First-principles data

Task: estimate the DFT (PBEsol) result for neutral V_{Mo} in MoS2Se2W [P-6m2, #187] (24-atom cell) (remark: doubtful: the moment doesn't fit the electron count, so bands are partly filled on this k-mesh).
Answer: cell spin magnetic moment 1.812 μ_B and maximum spin magnetic moment on a single atom 0.270 μ_B

Task: estimate the DFT (PBEsol) result for neutral Ge_{Sb} (next to 6 Te) in a sheet of GeSb2Se2Te2 (28-atom cell) (remark: doubtful).
Answer: cell spin magnetic moment 0.001 μ_B and maximum spin magnetic moment on a single atom 0.000 μ_B

Q: What does DFT (PBEsol) give for Zr_{Y} in rocksalt NY [Fm-3m, #225] (25% Zr) (remark: doubtful)?
A: The cell spin magnetic moment is 0.177 μ_B and the maximum spin magnetic moment on a single atom is 0.066 μ_B.

Task: estimate the r2SCAN+D3(BJ) result for N_{O} in BBe2F2KO3 [R32, #155] (1 in 12).
Answer: cell spin magnetic moment 1 μ_B and maximum spin magnetic moment on a single atom 0.423 μ_B

Q: What does AM05 give for neutral V_{Ga} in ordered Al0.5Ga0.5N [Cm, #8] (under -1% of biaxial strain in the (11-20) plane, 32-atom cell)?
A: The cell spin magnetic moment is 3 μ_B and the maximum spin magnetic moment on a single atom is 0.609 μ_B.

Q: What does PBE+D3 give for neutral V_{K} in ordered Cs0.5K0.5Br [R-3m, #166] (28-atom cell)?
A: The cell spin magnetic moment is 1 μ_B and the maximum spin magnetic moment on a single atom is 0.126 μ_B.

Q: What does DFT (r2SCAN) give for Pb substituting for Na in Na3OCl [Pm-3m] (1 in 24)?
A: The cell spin magnetic moment is 1 μ_B and the maximum spin magnetic moment on a single atom is 0.285 μ_B.

Task: estimate the DFT (PBEsol) result for neutral V_{Y} in LaO3Y [P3m1, #156] (30-atom cell).
Answer: cell spin magnetic moment 2.998 μ_B and maximum spin magnetic moment on a single atom 0.305 μ_B

Q: What does RPBE give for a neutral N vacancy (next to 4 B) in AlB3N4 [Amm2] (48-atom cell)?
A: The cell spin magnetic moment is 0.999 μ_B and the maximum spin magnetic moment on a single atom is 0.231 μ_B.

Task: estimate the DFT (PBE) result for Ga_{Cd} in CdF6Pt [R-3, #148] (1 in 4) (remark: doubtful).
Answer: cell spin magnetic moment 1 μ_B and maximum spin magnetic moment on a single atom 0.506 μ_B

Q: What does LAK give for Sb_{C} in α-cristobalite-like CO2 (12.5% Sb)?
A: The cell spin magnetic moment is 1 μ_B and the maximum spin magnetic moment on a single atom is 0.265 μ_B.

Task: estimate the DFT (PBE) result for Cu_{Zn} (site 1 of 4) in MgO3Zn2 [P3m1, #156] (1 in 12).
Answer: cell spin magnetic moment 1 μ_B and maximum spin magnetic moment on a single atom 0.574 μ_B